r2SCAN meta-GGA predicts that Cs2Ba4CuZn4Ge4Si25 (I-4) has a formation energy from the elements of -0.20 eV atom⁻¹.
r2SCAN meta-GGA predicts that V7S13 (P-3) has a formation energy from the elements of -1.08 eV atom⁻¹.